Simulation summary

We ran r2SCAN on Ru<sub>2</sub>O<sub>2</sub>F<sub>5</sub> [No. 2] and found that its net magnetization is 0.0 Bohr magnetons per atom. We ran the study of adsorption in HSE06 (starting from r2SCAN+rVV10's structures) on the ZrCuSiAs-type ZnLaAsO(102) surface and found that its C adsorption energy (HSE06) is 5.58 eV. When ZrAgRbSeS<sub>2</sub> [No. 63] is calculated with DD-RSH-CAM with spin-orbit coupling, the computed energy gap is 1.6 eV. We ran r2SCAN on Co<sub>2</sub>Fe<sub>8</sub>Ge [No. 12] and found that its site magnetic moment (max.) is 2.86 μ_B, its magnetization is 2.24 T, its abs(P(E<sub>F</sub>)) is 34 % and its energy gain of the FM state over the most stable alternative spin configuration is 62 meV per magnetic atom. We ran r2SCAN on Sr2LaTaO6 [P21/c] and found that its formation energy per atom is -3.4 eV per atom. We ran r2SCAN on VTl<sub>3</sub>O<sub>4</sub> [No. 121] and found that its computed energy gap is 1.4 eV. We ran r2SCAN on Hg<sub>2</sub>ZrScB<sub>3</sub> [No. 164] and found that its net magnetization is 0.0 Bohr magnetons per atom. We ran a search for surface states (r2SCAN) on Cd(ClO4)2 [Pa-3] (remark: may differ on a face or cut of like energy) and found that its computed energy range of the band gap covered by surface states is 0.59 eV, its computed band gap narrowing due to occupied surface states is 0.59 eV and its computed energy depth to which empty surface states extend into the bandgap is 0.00 eV. When Bi<sub>4</sub>Cu<sub>3</sub>La<sub>3</sub> [No. 220] is calculated with r2SCAN+rVV10, the D<sub>calc</sub> is 9.52 g/cc, the formation energy with respect to competing phases is 9 meV per atom and the atomisation energy per atom is 4.29 eV per atom. When Ba7Bi7O18 [R-3] is calculated with r2SCAN+U, the D<sub>calc</sub> is 7.56 g/cc. We ran HSE06 with spin-orbit coupling where it matters, averaged at 300 K, over all directions on Al<sub>3</sub>Cu<sub>3</sub>Si<sub>5</sub>P<sub>8</sub>Se<sub>4</sub> [No. 82] (carriers: holes) and found that its HSE06 mean hole effective mass m<sub>h</sub>* is 0.87 m0. When BeTiSi [No. 194] is calculated with r2SCAN, the D<sub>calc</sub> is 3.73 g/cc, the formation energy with respect to competing phases is 38 meV per atom, the atomisation energy per atom is 4.93 eV per atom and the electronic density of states at the Fermi level N(E<sub>F</sub>) is 0.22 per eV per atom. When GaTlSe<sub>2</sub> [No. 140] is calculated with DD-r2SCANH with spin-orbit coupling, the DD-r²SCANH direct–fundamental gap difference E<sub>g</sub>,dir − E<sub>g</sub> is 0.00 eV. Experiment gives CrOCl (Pmmn) a formation enthalpy of -139 kcal/mol. We ran r2SCAN+U+rVV10 on CrOCl [Pmmn] and found that its formation energy per atom is -1.9 eV per atom. We ran r2SCAN on Zn<sub>2</sub>SiO<sub>5</sub> [No. 44] and found that its elastic shear modulus is 32 GPa and its tensile modulus is 87 GPa. When AuNa<sub>23</sub>Si<sub>12</sub>O<sub>36</sub> [No. 1] is calculated with HSE06, the formation energy per atom is -2.4 eV per atom. When BaSrLaAlSe5 [Fmmm] is calculated with r2SCANh, the formation energy per atom is -2.1 eV per atom. When interstitial O in TiFe [Pm-3m] is calculated with r2SCAN, the O binding energy (one added atom) is 3.14 eV, the effective volume of one added oxygen atom is 7.6 Å3 and the change in total magnetic moment of the cell on adding one O atom is 0.00 μ_B. We ran HSE06 on KC<sub>3</sub>ON<sub>4</sub>H [No. 14] and found that its computed direct band gap is 3.96 eV. We ran r2SCAN+D4 on RhPt<sub>2</sub>Cu<sub>3</sub>Te<sub>6</sub> [No. 162] and found that its net magnetization is 0.0 Bohr magnetons per atom. When Ga<sub>3</sub>BAs<sub>4</sub> [No. 31] is calculated with r2SCAN, the mean atomic volume is 20 Å^3/atom. We ran r2SCAN+rVV10 on SnScBiO<sub>6</sub> [No. 102] and found that its computed energy gap is 1.4 eV. We ran r2SCAN on GaAsSe [No. 156] and found that its bulk modulus B<sub>0</sub> is 21 GPa. We ran r2SCAN on Al<sub>2</sub>Ti [No. 71] and found that its formation energy per atom is -0.2 eV per atom. When half-Heusler MgLiAs is calculated with r2SCAN+rVV10, the bulk modulus B<sub>0</sub> is 52 GPa. We ran r2SCAN+rVV10 on Rb<sub>15</sub>GaBF<sub>4</sub>Br<sub>12</sub>Cl<sub>3</sub> [No. 160] and found that its self-trapping energy of the hole polaron is 1.47 eV and its position of the hole polaron level relative to the valence band edge is 3.04 eV. We ran r2SCAN on ZnMg<sub>3</sub>O<sub>4</sub> [No. 123] and found that its mean atomic volume is 9 Å^3/atom. Measurements on TaSnS2 (P63/mmc) find a density of 7.31 g/cm³ (density from cell, neutron powder diffraction). We ran PBEsol on TaSnS<sub>2</sub> [No. 166] and found that its D<sub>calc</sub> is 7.35 g/cc, its formation energy with respect to competing phases is 61 meV per atom and its electronic density of states at the Fermi level N(E<sub>F</sub>) is 0.45 per eV per atom. When ZnPd<sub>4</sub>RhI [No. 123] is calculated with r2SCAN, the formation energy per atom is -0.1 eV per atom. We ran HSEsol on In<sub>15</sub>AuBa<sub>24</sub>P<sub>32</sub> [No. 1] and found that its net magnetization is 0.0 Bohr magnetons per atom. When NbCsSe<sub>2</sub> [No. 194] is calculated with r2SCAN+rVV10, the D<sub>calc</sub> is 6.36 g/cc, the formation energy with respect to competing phases is 114 meV per atom and the atomisation energy per atom is 4.38 eV per atom. We ran r2SCAN+rVV10 on the (0001) surface of CaSnS2 [R-3m] and found that its ionization potential (IP) is 4.6 eV.